Computed values

K<sub>2</sub>TeSe<sub>3</sub> in Cc
functional: r²SCAN
remark: doubtful: it relaxed to a cell whose proportions differ from the given one's by over 8%; without LO-TO splitting
top optical phonon: 231 cm⁻¹

SrMg<sub>2</sub>Sn<sub>2</sub> in I4/mmm
functional: PET-OMAD-S (machine-learned potential)
energy of formation: -0.47 eV per atom

PbSnSSe in R3m, at 3 GPa
functional: r²SCAN
lowest optical phonon at the zone centre (negative if imaginary): 43.34 cm⁻¹

TiMoS<sub>3</sub>Se in P3m1
functional: r2SCAN+D3(BJ)
lowest optical phonon at the zone centre (negative if imaginary): 29.95 cm⁻¹

spinel Mg<sub>2</sub>GeO<sub>4</sub>, +1.2% uniaxial strain along [001]
functional: r²SCAN
density: 4.372 g/cm³
mean distance to the nearest neighbour: 1.865 Å
shortest distance from Mg to its first shell of neighbours: 2.057 Å
longest distance from Mg to its first shell of neighbours: 2.079 Å
mean transverse strain: -0.330 %
measured: unstrained Mg2GeO4 (spinel, Fd-3m): density = 4.389 g/cm³ (single crystal, 298 K)

TiS<sub>2</sub> in P4<sub>2</sub>/mnm
functional: PBEsol
lowest optical phonon at the zone centre (negative if imaginary): 53.13 cm⁻¹

Mg4RhPd2Au in R-3m, +2% uniaxial strain along [0001]
functional: r²SCAN
mean transverse strain: -0.473 %

MoCl6 in P-31m, at 2 GPa
functional: HSE06+D3
lowest optical phonon at the zone centre (negative if imaginary): 78.88 cm⁻¹